Simulation summary

With the Boltzmann equation for a metal (on r²SCAN's electron-phonon coupling, with PBEsol's spin-orbit correction), we obtain for CaLaPt2P2 [P-6m2] (spin-orbit: if heavy) a phonon-limited resistivity at 300 K in r2SCAN, with any correction for spin-orbit coupling of 23.46 μΩ cm, a phonon-limited resistivity at 300 K along the best direction in r2SCAN, with any correction for spin-orbit coupling of 16.44 μΩ cm, a ratio of the highest to the lowest resistivity by direction in r2SCAN, with any correction for spin-orbit coupling of 9.73, a mean free path of electrons at 300 K in r2SCAN, with any correction for spin-orbit coupling of 9.0 nm, a Drude lifetime of the electrons at 300 K in r2SCAN, with any correction for spin-orbit coupling of 12.6 fs and a resistivity at 300 K of a square wire 8 nm wide in r2SCAN, with any correction for spin-orbit coupling of 27.7 μΩ cm.
With r2SCAN, we obtain for the (100) surface of SnGe2O6 [C2/c] a surface energy of 0.86 J/m2.
Calculations on Fe$_{2}$P$_{2}$O$_{7}$ [P$\bar{1}$] with r²SCAN+U, with HSE06's ε∞ yield a highest vibration at Γ, with the longitudinal shift of 1220 cm⁻¹ and a polar coupling factor 1/ε∞ − 1/ε0 of 0.231.
Calculations on Ti$_{3}$MoC$_{4}$ [R$\bar{3}$m] with r2SCAN yield a volume of 10.2 Å³/atom.
With r2SCAN, we obtain for VAu$_{4}$ [I4/m] a volume of 17.0 Å³/atom.
Calculations on Tb$_{2}$Pt$_{3}$Al$_{5}$ [Cmc2$_{1}$] with r2SCAN yield a bulk modulus of 124 GPa.
With r2SCAN, we obtain for Li$_{2}$CaSiO$_{4}$ [I$\bar{4}$2m] a lattice thermal conductivity along a at 300 K by the Boltzmann equation in r2SCAN of 8.98 W/(m K), a lattice thermal conductivity along b at 300 K by the Boltzmann equation in r2SCAN of 8.98 W/(m K), a lattice thermal conductivity along c at 300 K by the Boltzmann equation in r2SCAN of 5.83 W/(m K), a free path beyond which half of the heat is carried at 300 K by the Boltzmann equation in r2SCAN of 20.1 nm, a mean lattice thermal conductivity with one isotope of each element at 300 K by the Boltzmann equation in r2SCAN of 8.08 W/(m K) and a share of the heat-carrying phonons' scattering that is by four-phonon collisions at 300 K by the Boltzmann equation in r2SCAN of 12.0 %.
Calculations on hexagonal GeO$_{2}$ with MPB, on r²SCAN with the gap of HSE06 yield a shortest wavelength at which a waveguide's dispersion is anomalous of 683 nm.
Calculations on RbAgPS$_{3}$ [C2/m] with r2SCAN yield a shear modulus of 9 GPa and a Young's modulus of 22 GPa.
Calculations on Co2V2O7 [P21/c] with r²SCAN+U (remark: without scattering by spins) yield a lattice thermal conductivity along a at 300 K by the Boltzmann equation in r2SCAN+U of 5.15 W/(m K), a lattice thermal conductivity along b at 300 K by the Boltzmann equation in r2SCAN+U of 6.08 W/(m K), a lattice thermal conductivity along c at 300 K by the Boltzmann equation in r2SCAN+U of 5.55 W/(m K), a lattice thermal conductivity in its best direction at 300 K by the Boltzmann equation in r2SCAN+U of 6.08 W/(m K) and a mean lattice thermal conductivity with one isotope of each element at 300 K by the Boltzmann equation in r2SCAN+U of 5.64 W/(m K).
With r2SCAN, we obtain for ZrNbSb [Pnma] a formation energy of -0.62 eV/atom.
With r2SCAN, we obtain for AcBN$_{2}$ [P$\bar{1}$] a volume of 14.0 Å³/atom.
With BSE on r²SCAN, we obtain for chalcopyrite MgSiP2 [I-42d] a linear dichroism of the P K edge of 0.07 Mb and a depth of the P K edge's first peak under the conduction band by the Bethe-Salpeter equation of -0.4 eV.
Calculations on cubic BaSnO3 [Pm-3m] with ensemble Monte Carlo (on r²SCAN's valleys corrected by HSE06) yield a maximum drift velocity of electrons of 2.629 10⁷ cm/s, a field at which electrons reach 90% of their maximum velocity of 220 kV/cm, an electron mobility along the field by Monte Carlo of 260 cm²/(V s), a mean energy of electrons at 100 kV/cm of 0.062 eV, a mean velocity of electrons over their first 50 nm at 100 kV/cm of 1.36 10⁷ cm/s and a drift velocity of electrons at 100 kV/cm of 1.44 10⁷ cm/s.
With r2SCAN, we obtain for BaPdO$_{3}$ [Pm$\bar{3}$m] a bulk modulus of 134 GPa.
Calculations on Zr$_{6}$CoAs$_{2}$ [P$\bar{6}$2m] with isotropic Eliashberg theory in r²SCAN yield a superconducting temperature by isotropic Eliashberg theory in r2SCAN, with any correction for spin-orbit coupling of 1.5 K.